Simulation summary

Ta2N [P-31m], Ar trapped at a vacancy of Ta
functional: RPBE on rescaled r2SCAN geometries
remark: not checked against measurements; the lowest interstitial has a host atom off its site, which may take a high barrier to reach; in the undisturbed crystal it would dissolve less, bind to vacancies more strongly and perhaps move faster
log₁₀ cv for 50% Ar trapping at 100 °C (cv in vacancies per host atom): -84.5
log₁₀ cv for 50% Ar trapping at 400 °C (cv in vacancies per host atom): -47.0
log₁₀ cv for 50% Ar trapping at 800 °C (cv in vacancies per host atom): -29.6

AlCTi₂ [#194], V_Ti–Ar complex
functional: r2SCAN
remark: not checked against measurements; the lone vacancy reconstructs, with one Al atom moved from its own site to a site of Ti
log₁₀ cv for 50% Ar trapping at 100 °C (cv in vacancies per host atom): -52.7
log₁₀ cv for 50% Ar trapping at 400 °C (cv in vacancies per host atom): -29.7
log₁₀ cv for 50% Ar trapping at 800 °C (cv in vacancies per host atom): -19.0